Within HSE06 hybrid DFT, the (C_O + Ta_Hf) complex in m-hafnium oxide (charge -2, spin 1/2, on the O site with 4 Hf at a mean 2.20 Å, about C1 symmetry, nucleus: Hf with 6 O at 2.06 to 2.27 Å and 1 C at 2.19 Å, 3.42 Å from the atom with the most spin) (remark: hardly checked against measurements for such a metal; the isotropic part lacks core polarization) is found to have a ¹⁷⁷Hf principal hyperfine coupling constant (smallest in magnitude) of 10.2 MHz, a principal component of A(¹⁷⁷Hf) with the second-largest magnitude of 12.5 MHz and a ¹⁷⁷Hf principal hyperfine coupling constant (largest in magnitude) of 13.5 MHz.